Computed values

* K3F2Br [Immm], +3% uniaxial strain along [100]: DFT-PBEsol average volume per atom 25.2 Å³/atom
* MgZrTa [Cmme, #67]: DFT-r2SCAN longitudinal acoustic velocity (polycrystalline average) 4.052 km/s, vt (polycrystal) 2.068 km/s, θD from the mean sound velocity 250.5 K